{"formula": "WMo2S6", "sg": "Cm", "case": "sheet, 4 layers", "xc": "HSE06@PBE", "remark": "doubtful", "ionization potential [eV]": 5.20}
{"formula": "indium(III) arsenide (InAs)", "sg": "Pa3̄", "case": "(001) surface plane, 11.1 Å thin film", "observed": "InAs (F-43m): ionisation energy = 5.3 eV (photoemission threshold)", "xc": "HSE06", "ionization potential [eV]": 5.11}
{"formula": "Mg₃SSe₂ (010) surface", "sg": "Cmc2₁", "case": "7.2 Å thin film", "xc": "HSE06@PBE", "ionization potential [eV]": 6.98}
{"formula": "Hg₃SSeTe (112̄0) surface", "sg": "P3m1", "case": "8.9 Å thin film", "xc": "PBE", "ionization potential [eV]": 5.29}